Computed values

Task: estimate the PBEsol on HSE06 geometries result for the P_Si–O_i pair in 4H-carborundum (4H polytype, charge 0, spin 1/2, on the hexagonal site of Si, about Cs symmetry, nucleus: C with 4 Si at 1.88 to 1.89 Å, 4.43 Å from the atom with the most spin, mean of 2 alike) (remark: this charge is never the stable one).
Answer: isotropic ¹³C hyperfine coupling a 20.7 MHz, axial ¹³C hyperfine coupling b (A∥ = a + 2b) 0.86 MHz and net spin on the atom (in its Voronoi cell) 0.011 electrons

Q: What does HSE06 hybrid DFT give for interstitial C in C (Fd-3m) (charge -1, spin 1/2, about C2v symmetry, nucleus: C with 4 C at 1.50 to 1.55 Å, 3.53 Å from the atom with the most spin, mean of 4 alike)?
A: The isotropic ¹³C hyperfine coupling a is 12.0 MHz, the axial ¹³C hyperfine coupling b (A∥ = a + 2b) is 1.23 MHz, the net spin on the atom (in its Voronoi cell) is 0.009 electrons, the net s spin on the atom (in its PAW sphere) is 0.002 electrons and the net p spin on the atom (in its PAW sphere) is 0.004 electrons.